Calculated properties

Crystal, System, Method, Al-As distance (bond to the leaving group) [Å]
second intermediate state on the reaction path for Al–As bond rupture by H3PO4 in water-solvated Al(OH)2(H2O)-AsH2 (cluster model for AlAs), "3 further explicit waters, etchant at 1 mol/L, a path on which the metal first binds the new group; at this point: with the bond whole and a new group other than water on the metal", B3LYP-D4/C-PCM, 2.553